Calculated properties

RPBE on rescaled r²SCAN geometries run on NiSi (Pnma), unsupported (010) film with a thickness of 0.67 nm, made, thickness: 4 atomic layers, adsorbate: H (ordered, top side only), coverage: 3.5 atoms/nm² (remark: not checked against measurements) finished: [E(slab + n H) − E(slab) − (n/2) E(H2)]/n without ZPE = -0.35 eV